DFT results

Q: What does MACE-MPA-0 (machine-learned potential) give for a two-dimensional (2D) nanosheet of MgSn₂Ge₃O₆ (remark: doubtful: the cell and its end members may not have kept one structure)?
A: The mixing energy relative to isostructural MgSn₅O₆ and MgGe₅O₆ sheets is 6.491 meV/atom.